TPSS predicts that tetragonal MnFeNi6 (space group P4/mmm, #123) (biaxially strained by +3.6% in the (110) plane) has a magnetic moment per atom of 1.26 μ_B/atom.